Computed values

Q: What does HSE06 give for MoPt4(100) in No. 87 (slab thickness = 6.2 Å)?
A: The calculated energy band gap is 0.00 eV.

Q: What does BEEF-vdW give for TaMo2Si6(100) in No. 12 (slab thickness = 11.8 Å)?
A: The calculated energy band gap is 0.00 eV.

Task: estimate the AM05 result for the (100) surface of beta-ZrSi in Cmcm (7.5 Å film).
Answer: calculated energy band gap 0.00 eV
Experiment gives bulk ZrSi (phase not stated) a band gap of 0 eV (metallic, no gap).

Q: What does PBEsol give for InGa3Al2N6(100) in No. 5 (slab thickness = 14.4 Å)?
A: The calculated energy band gap is 1.53 eV.